| Formula | Space group | Case | Method | Mean electron mass [electron masses] |
|---|---|---|---|---|
| SrAl$_{2}$TiO$_{6}$ | R32, No. 155 | - | r2SCAN | 1.51 |
| ordered AlSe$_{0.5}$S$_{0.5}$ | - | isolated sheet, in-plane ε$_{xx}$ = ε$_{yy}$ = +1% | PBEsol | 0.49 |
| Sn$_{5}$MgO$_{6}$ | P4mm, No. 99 | - | rev-vdW-DF2 | 0.40 |
| ordered Sn$_{0.5}$Ge$_{0.5}$S$_{2}$ | I$\bar{4}$, No. 82 | uniaxial [100] strain of +2.4% | PBE | 0.39 |
| GaAl$_{5}$Sb$_{6}$ | P3m1, No. 156 | - | r2SCAN | 0.10 |
| BaCdOSe | Cmcm, No. 63 | - | PBE | 0.17 |
| AuInF$_{4}$ | Cmmm, No. 65 | - | r2SCAN | 0.55 |
| TeGeO4 | Cmmm | - | LDA+U | 0.85 |